With r2SCAN+SOC, we obtain for a (100) slab of Ta3V2C5 (C2/m) (8.9 Å film) (remark: doubtful: it includes the strain energy of another functional's geometry) a γ_surf of 3.31 J/m2.
With PBEsol, we obtain for CuCd2InS4 (Fmm2) an onset of the high-absorption region (α ≥ 10/μm) of 1.923 eV, a reflectivity at 589 nm of 29.51 %, a RI at 589 nm of 3.153, an imaginary refractive index (589 nm) of 0.804, a RI at 193 nm of 2.136 and an imaginary refractive index (193 nm) of 1.994.
Calculations on YPdAs2 (C2/m) with TM yield a mean density of states in a window of roughly ±0.4 eV centred on EF of 0.645 states/eV per atom.
With optB86b-vdW, we obtain for a freestanding sheet of ThNAt (P4/nmm) (2 layers) a CBM depth below vacuum of 3.13 eV.